Computed values

According to r2SCAN meta-GGA, a Zn atom (bonded to 4 O and 1 H; to 4 O without the defect; 2.22 Å from the defect) at interstitial H (charge -1; as H on metal; nearest metals Zn at 1.8 Å, Ga at 1.8 Å, Zn at 2.2 Å, Zn at 2.5 Å and Zn at 2.7 Å) in amorphous In-Ga-Zn-O (In:Ga:Zn = 1:1:4) (remark: not checked against measurements; a learned potential made the glass; usually not the lowest form at this charge; without the cell's charged background, about 0.2 eV higher per unit of positive charge; with the core hole its sign may differ) has an initial-state zinc 1s core-electron binding energy minus its mean value in the film without defects of -0.01 eV and a Zn 1s BE shift (initial state only, same atom, defective minus pristine) of 0.14 eV.
According to r2SCAN meta-GGA, a Zn atom (bonded to 4 O and 1 H; to 4 O without the defect; 2.09 Å from the defect) at interstitial H (charge -1; as H on metal; nearest metals Ga at 1.6 Å, Zn at 2.1 Å, In at 2.8 Å, Zn at 3.0 Å and Zn at 3.2 Å) in amorphous In-Ga-Zn-O (In:Ga:Zn = 1:2:1) (remark: not checked against measurements; a learned potential made the glass; usually not the lowest form at this charge; without the cell's charged background, about 0.2 eV higher per unit of positive charge; with the core hole its sign may differ) has an initial-state zinc 1s core-electron binding energy minus its mean value in the film without defects of 0.14 eV and a Zn 1s BE shift (initial state only, same atom, defective minus pristine) of -0.08 eV.
According to r2SCAN meta-GGA, a Zn atom (bonded to 4 O; 1.75 Å from the defect) at an O vacancy with one H 4.2 Å away (charge -1; as H on metal; the missing O was bonded to 2 In and 2 Ga; the metals nearest to the vacant site are In at 1.6 Å, Zn at 1.8 Å, Ga at 1.9 Å, Ga at 3.1 Å and Ga at 3.6 Å) in amorphous In-Ga-Zn oxide (In:Ga:Zn = 2:3:1) (remark: not checked against measurements; a learned potential made the glass; it may ionize in a larger cell; metals trap two of the electrons, and in HSE06 such forms are almost never as stable as charge +1; without the cell's charged background, about 0.2 eV higher per unit of positive charge; with the core hole its sign may differ) has an initial-state zinc 1s core-electron binding energy minus its mean value in the film without defects of 0.26 eV and a Zn 1s BE shift (initial state only, same atom, defective minus pristine) of 0.40 eV.
At the r2SCAN meta-GGA level, a Zn atom (bonded to 4 O; 3.53 Å from the defect) at an O vacancy (charge 0; the missing O was bonded to 2 Ga and 1 Zn; nearest metals Ga at 1.6 Å, Ga at 1.8 Å, Zn at 2.5 Å, Zn at 3.0 Å and Zn at 3.4 Å) in amorphous oxide of Ga and Zn in the atomic ratio 1:5 (remark: not checked against measurements; a learned potential made the glass; with the core hole its sign may differ) shows an initial-state zinc 1s core-electron binding energy minus its mean value in the film without defects of -0.10 eV and a Zn 1s BE shift (initial state only, same atom, defective minus pristine) of -0.01 eV.
According to r2SCAN meta-GGA, a Zn atom (bonded to 4 O; to 5 O without the defect; 2.73 Å from the defect) at an O vacancy (charge +2; the missing O was bonded to 1 In, 1 Ga and 1 Zn; nearest metals In at 2.3 Å, Zn at 2.7 Å, Zn at 2.7 Å, Ga at 3.2 Å and Ga at 3.4 Å) in amorphous In-Ga-Zn-O (In:Ga:Zn = 4:2:3) (remark: not checked against measurements; a learned potential made the glass; includes a lasting rearrangement of the glass; without the cell's charged background, about 0.2 eV higher per unit of positive charge; with the core hole its sign may differ) has an initial-state zinc 1s core-electron binding energy minus its mean value in the film without defects of 0.23 eV and a Zn 1s BE shift (initial state only, same atom, defective minus pristine) of 0.02 eV.
At the r2SCAN meta-GGA level, a Zn atom (bonded to 4 O; to 5 O without the defect; 3.31 Å from the defect) at interstitial H (charge -1; as a hydroxyl; nearest metals Ga at 2.3 Å, Zn at 2.4 Å, In at 2.9 Å, Zn at 3.1 Å and In at 3.3 Å) in amorphous In-Ga-Zn-O (In:Ga:Zn = 2:1:2) (remark: not checked against measurements; a learned potential made the glass; the structure isn't a minimum in HSE06; metals trap two of the electrons, and in HSE06 such forms are almost never as stable as charge +1; includes a lasting rearrangement of the glass; without the cell's charged background, about 0.2 eV higher per unit of positive charge; with the core hole its sign may differ) shows an initial-state zinc 1s core-electron binding energy minus its mean value in the film without defects of -0.43 eV and a Zn 1s BE shift (initial state only, same atom, defective minus pristine) of -0.34 eV.
At the r2SCAN meta-GGA level, a Zn atom (bonded to 4 O; 2.62 Å from the defect) at an O vacancy holding two H (charge +2; as one H on metal and a hydroxyl; the missing O was bonded to 4 Zn; nearest metals Zn at 1.8 Å, Zn at 2.1 Å, Zn at 2.7 Å, Zn at 2.9 Å and Ga at 3.5 Å) in amorphous In-Ga-Zn-O (In:Ga:Zn = 1:3:6) (remark: not checked against measurements; a learned potential made the glass; without the cell's charged background, about 0.2 eV higher per unit of positive charge; with the core hole its sign may differ) shows an initial-state zinc 1s core-electron binding energy minus its mean value in the film without defects of 0.25 eV and a Zn 1s BE shift (initial state only, same atom, defective minus pristine) of 0.55 eV.
According to r2SCAN meta-GGA, a Zn atom (with a share of the trapped electrons; neighbours O at 1.93, 2.08 and 2.11 Å; nearest metal Ga at 2.39 Å; 1.62 Å from the defect) at an O vacancy with one H 2.4 Å away (charge -1; as H on metal; the missing O was bonded to 1 Ga and 2 Zn; the metals nearest to the vacant site are Ga at 1.4 Å, Zn at 1.6 Å, Zn at 1.7 Å, Ga at 3.3 Å and Ga at 3.4 Å) in amorphous oxide of Ga and Zn in the atomic ratio 1:1 (remark: not checked against measurements; a learned potential made the glass; metals trap two of the electrons; without the cell's charged background, about 0.2 eV higher per unit of positive charge; with the core hole its sign may differ) has an initial-state zinc 1s core-electron binding energy minus its mean value in the film without defects of 1.23 eV and a Zn 1s BE shift (initial state only, same atom, defective minus pristine) of 1.21 eV.
At the r2SCAN meta-GGA level, a Zn atom (bonded to 4 O; 3.50 Å from the defect) at interstitial H (charge +1; as a hydroxyl; nearest metals Ga at 2.5 Å, In at 2.5 Å, Ga at 2.8 Å, Zn at 2.9 Å and In at 2.9 Å) in amorphous In-Ga-Zn oxide (In:Ga:Zn = 2:1:3) (remark: not checked against measurements; a learned potential made the glass; without the cell's charged background, about 0.2 eV higher per unit of positive charge; with the core hole its sign may differ) shows an initial-state zinc 1s core-electron binding energy minus its mean value in the film without defects of 0.08 eV and a Zn 1s BE shift (initial state only, same atom, defective minus pristine) of 0.08 eV.
According to r2SCAN meta-GGA, a Zn atom (bonded to 4 O; to 5 O without the defect; 2.27 Å from the defect) at interstitial H (charge -1; as a hydroxyl; nearest metals Zn at 2.3 Å, Zn at 2.4 Å, Zn at 2.5 Å, Zn at 2.5 Å and Zn at 2.5 Å) in amorphous oxide of In and Zn in the atomic ratio 1:3 (remark: not checked against measurements; a learned potential made the glass; it may ionize in a larger cell; metals trap two of the electrons, and in HSE06 such forms are almost never as stable as charge +1; without the cell's charged background, about 0.2 eV higher per unit of positive charge; with the core hole its sign may differ) has an initial-state zinc 1s core-electron binding energy minus its mean value in the film without defects of 0.47 eV and a Zn 1s BE shift (initial state only, same atom, defective minus pristine) of 0.39 eV.
According to r2SCAN meta-GGA, a Zn atom (bonded to 4 O; 2.93 Å from the defect) at an O vacancy holding one H (charge +1; as H on metal; the missing O was bonded to 2 In and 2 Zn; nearest metals Zn at 2.0 Å, In at 2.1 Å, Zn at 2.1 Å, In at 2.5 Å and Zn at 2.9 Å) in amorphous oxide of In and Zn in the atomic ratio 1:2 (remark: not checked against measurements; a learned potential made the glass; without the cell's charged background, about 0.2 eV higher per unit of positive charge; with the core hole its sign may differ) has an initial-state zinc 1s core-electron binding energy minus its mean value in the film without defects of -0.20 eV and a Zn 1s BE shift (initial state only, same atom, defective minus pristine) of 0.06 eV.
At the r2SCAN meta-GGA level, a Zn atom (bonded to 4 O; 2.98 Å from the defect) at an O vacancy holding two H (charge +2; as one H on metal and a hydroxyl; the missing O was bonded to 1 In, 1 Ga and 2 Zn; nearest metals Zn at 2.0 Å, Zn at 2.0 Å, In at 2.2 Å, Ga at 2.4 Å and Zn at 3.4 Å) in amorphous In-Ga-Zn oxide (In:Ga:Zn = 1:1:2) (remark: not checked against measurements; a learned potential made the glass; without the cell's charged background, about 0.2 eV higher per unit of positive charge; with the core hole its sign may differ) shows an initial-state zinc 1s core-electron binding energy minus its mean value in the film without defects of -0.06 eV and a Zn 1s BE shift (initial state only, same atom, defective minus pristine) of 0.14 eV.